PW6B95-D3(BJ)//ωB97X-D3(BJ) predicts that the gas-phase proton-transfer reaction VCl4 + H2O2 → V(OOH)Cl3 + HCl (remark: the same calculation in ωB97M-V missed its lab check on transition metals' reaction enthalpies) has a heat of reaction ΔH at 298 K of -15.9 kJ/mol.

transition-state theory on RPBE with r2SCAN+rVV10's prefactor gives a single Co adatom on the Cu(111) surface alloy with 25 at.% Bi in the outermost layer (remark: not checked against measurements; the added element's arrangement is assumed; the prefactor is assumed, and may be tenfold off) an exchange frequency per pathway with a surface atom at 25 °C of 100 s⁻¹, an exchange frequency per pathway with a surface atom at 100 °C of 13000 s⁻¹, an exchange frequency per pathway with a surface atom at 250 °C of 3.1e+06 s⁻¹ and an exchange frequency per pathway with a surface atom at 400 °C of 6.5e+07 s⁻¹.

r2SCAN+rVV10 predicts that a bilayer of SnSSe (Se-Sn-S from the bottom) on SnSSe (S-Sn-Se from the bottom) with its upper layer shifted 5/12 of the cell's long diagonal from AbC CbA stacking (sites lettered from the bottom, anions in capitals, AbC AcB is at 1/3) (remark: not checked against measurements) has a stacking energy with respect to AbC AcB of 9.67 meV per unit cell, an interlayer separation measured between the facing planes of atoms of 3.251 Å and an out-of-plane potential difference (top minus bottom, in vacuum) of 2.5 mV.

r²SCAN gives an O atom (bonded to 1 In, 1 Ga and 2 Zn; 2.33 Å from the defect) at interstitial H (charge -1; as H on metal; nearest metals In at 1.9 Å, Ga at 1.9 Å, Zn at 2.0 Å, Ga at 3.1 Å and Ga at 3.3 Å) in amorphous InGaZnO_x (In/Ga/Zn molar ratio 1/3/2) (remark: not checked against measurements; a learned potential made the glass; usually not the lowest form at this charge; without the cell's charged background, about 0.2 eV higher per unit of positive charge; with the core hole its sign may differ) a ΔEB(O 1s, initial state) with respect to the pristine-film O average of 0.06 eV and an O 1s binding energy shift in the initial-state approximation, relative to the same atom without the defect of -0.63 eV.